Calculated properties

## Ba2AlNbO6 (barium aluminum niobium oxide) [Fm-3m], aluminum-on-niobium antisite, in the growth that favours it most
r2SCAN with HSE06 band edges results
E_f(q = -1, EF = E_VBM): 4.14 eV
E_f(q = -2, EF = E_VBM): 5.42 eV

## Ta on top of AlGaAs2(110)
r2SCAN with HSE06 band edges results
remark: this method failed a lab check: a barrier's change between two contacts on one III–V crystal; this method failed a lab check: a barrier's change between two nitrides or other such compounds on Si or Ge
electron barrier height: 0.84 eV
hole barrier height: 0.90 eV

## Ni-Rh-Ir compound NiRh2Ir [P4mm]
r²SCAN results
absolute value of the nuclear quadrupole coupling constant of iridium: 94.3 MHz
position of the highest-frequency peak in the iridium NQR spectrum: 47.1 MHz

## LuNbO4 [P2/c], holes
HSE06 + SOC results
maximum S²σ/τ at 300 K for abs(S) ≥ 100 μV/K: 5.9 ×10¹⁰ W/(m K² s)

## SnCdCu2Se2S2 [C2]
r²SCAN results
√⟨u_a²⟩ of Cu at 298 K: 0.140 Å
rms displacement of Cu along the b axis at 298 K: 0.137 Å
rms thermal displacement of Cu atoms parallel to c at 298 K: 0.137 Å
√⟨u_a²⟩ of Cd at 298 K: 0.130 Å
rms displacement of Cd along the b axis at 298 K: 0.125 Å
rms thermal displacement of Cd atoms parallel to c at 298 K: 0.125 Å

## In0.3125Al0.6875N/Al0.375Ga0.625N on GaN(0001)
HSE06 + SOC results
remark: this method failed a lab check: barrier for holes
Ev(In0.3125Al0.6875N) - Ev(Al0.375Ga0.625N): 0.061 eV

## LaHBr2 [P63/mmc], conduction electrons
HSE06 + SOC results
largest ratio of power factor to scattering time at 300 K: 7.6 ×10¹⁰ W/(m K² s)
largest ratio of power factor to scattering time at 600 K: 30 ×10¹⁰ W/(m K² s)
largest ratio of power factor to scattering time at 900 K: 53 ×10¹⁰ W/(m K² s)

## Y-Pt-Cu-Al compound Y2PtCuAl4 [Amm2]
r²SCAN results
Vzz at the Pt nucleus: 16.0 ×10²¹ V/m²
asymmetry parameter of the electric field gradient at Pt: 0.07